DFT (r2SCAN) run on P6_3mc GaN with a substitutional Ca_Ga concentration of 6.1×10²⁰ cm⁻³ (1.39% of Ga sites), periodic array of neutral dopants, at the undoped r2SCAN lattice, site symmetry 3m (remark: not checked against measurements) finished: mean Ca nearest-neighbour bond length = 2.229 angstrom, minimum nearest-neighbor bond length d_min of Ca = 2.223 angstrom, maximum nearest-neighbour distance of Ca = 2.246 angstrom, displacement of the Ca atom from its ideal lattice site = 0.09 angstrom, total spin moment per impurity = 0.75 Bohr magnetons, average nearest-neighbor distance of the replaced atom in the undoped crystal = 1.948 angstrom